{"compound": "AsSI", "space_group": "P21/m", "method": "HSE06+D3", "average distance from the I site to its 3 nearest neighbors [Å]": 3.075}